Calculated properties

formula  symmetry  case  method  result
GdRu2P2  I4/mmm, no. 139  -  DFT (r2SCAN)  magnitude of C_Q(Ru) 5.42 MHz; highest Ru NQR frequency 1.63 MHz; electric field gradient (EFG) V_zz at phosphorus nuclei 4.30 ×10²¹ V/m²; EFG asymmetry parameter η at the P site 0.00
Cs2UI5Br  Cm, no. 8  -  r2SCAN+U  electric field gradient (EFG) V_zz at bromine nuclei 6.32 ×10²¹ V/m²; EFG asymmetry parameter η at the Br site 0.19; magnitude of C_Q(Br) 47.2 MHz; highest Br NQR frequency 23.7 MHz
BaPdAgSb2  P4/nmm, no. 129  -  r2SCAN+rVV10  hyperbolic bandwidth 0.00 eV; average interband dielectric loss factor ε″ over the 800–2500 nm band 28
B2 YMg  Pm-3m, no. 221  -  DFT (r2SCAN)  average interband dielectric loss factor ε″ over the 800–2500 nm band 18
NbV4W3  Pmmm, no. 47  -  DFT (r2SCAN)  stiffness matrix element C44 79.8 GPa; stiffness matrix element C55 28.8 GPa; stiffness matrix element C66 22.2 GPa
Ba2MnBr6  P21/c, no. 14  -  r2SCAN+U+rVV10  critical temperature for antiferromagnetic order 2.3 K; molecular-field ordering temperature 3.1 K; Weiss temperature -3.8 K; width of the magnon spectrum 0.37 meV; max. magnon speed 0.27 km/s; minimum spin-wave velocity 0.16 km/s
C9H11BO4  P-1  -  r2SCAN+rVV10  stiffness matrix element C44 16.6 GPa; stiffness matrix element C55 11.7 GPa; stiffness matrix element C66 9.3 GPa; stiffness matrix element C14 0.5 GPa; stiffness matrix element C15 4.1 GPa; stiffness matrix element C16 2.2 GPa
K4Rh3IrS8  R-3m, no. 166  -  hybrid DFT (HSE06)  theoretical energy gap including spin-orbit interaction 2.02 eV
ZrFe2CP  Cmcm, no. 63  -  DFT (r2SCAN)  shortest Fe–C distance 1.83 Å; shortest Fe–P distance 2.26 Å; shortest Zr–C distance 2.40 Å
Ti2Co3  I4/mmm, no. 139  -  DFT (r2SCAN)  ε_2^inter(0.5 eV) 33; ε_2^inter(0.75 eV) 31; ε_2^inter(1 eV) 23; ε_2^inter(1.25 eV) 20; ε_2^inter(1.5 eV) 18; ε_2^inter(2 eV) 22
NaIrCl4  C2/m, no. 12  -  r2SCAN+rVV10  average Bader charge of Na 0.87 e; average Bader charge of Ir 1.03 e; average Bader charge of Cl -0.48 e
Fe3Ni2Pt2  C2/m, no. 12  -  DFT (r2SCAN)  cell volume per atom 12.7 A^3/atom
HfTe  I41md, no. 109  -  DFT (r2SCAN)  ε_1 at 633 nm 7.6; absorptive part ε_2 of the complex permittivity for 633 nm light 17
Zr2VMo3  R-3m, no. 166  -  DFT (r2SCAN)  DOS(E_F) 0.71 per eV per atom
LiAcMgSe3  P21/m, no. 11  -  DFT (r2SCAN)  n-type DOS effective mass 1.2 mₑ; conduction band effective density of states N_c at 300 K 3.3e+19 per cm³; E_CB2 − E_CB1 0.17 eV; effective mass (holes) 0.93 mₑ; valence band DOS mass 1.7 mₑ; effective density of states at the valence band edge at 300 K 5.4e+19 per cm³
MgCrF6  R-3, no. 148  -  r2SCAN+U  n-type DOS effective mass 4.3 mₑ; conduction band effective density of states N_c at 300 K 2.2e+20 per cm³; energy of the next same-spin conduction band above the lowest conduction band 2.93 eV; energy separation to the opposite-spin conduction band minimum 1.59 eV; effective mass (holes) 11 mₑ; valence band DOS mass 16 mₑ
Sc5ZrRu4  P4/mmm, no. 123  -  DFT (r2SCAN)  total magnetic moment per atom 0.07 μ_B/atom
BaAg7Zn5  Imm2  -  DFT (r2SCAN)  average Bader volume per Ba atom 24.2 Å^3; average Bader volume per Ag atom 19.5 Å^3; average Bader volume per Zn atom 15.2 Å^3
CoCr2TiO6  R3, no. 146  -  r2SCAN+U  conduction-band effective mass 6.30 mₑ
Rb2KVCl6  C2/m, no. 12  -  r2SCAN+U+rVV10  chlorine 3p occupation number per atom 5.6; barycentre of the filled part of the Cl 3p band referenced to the valence band edge E_v -2.12 eV
LaZn3As3  P63/mmc, no. 194  -  DFT (r2SCAN)  average Bader volume per La atom 21.9 Å^3; average Bader volume per Zn atom 16.1 Å^3; average Bader volume per As atom 29.1 Å^3
NiIrPt2  R3m, no. 160  Mössbauer hyperfine parameters of 193Ir  DFT (r2SCAN)  Ir isomer shift relative to Ir metal 0.15 mm/s
CaPt3Al5  Pnma, no. 62  -  DFT (r2SCAN)  electric field gradient (EFG) V_zz at calcium nuclei -1.82 ×10²¹ V/m²; EFG asymmetry parameter η at the Ca site 0.19; magnitude of C_Q(Ca) 1.79 MHz; highest Ca NQR frequency 0.383 MHz
Zr2ON2  C2, no. 5  -  hybrid DFT (HSE06)  theoretical E_gap 3.13 eV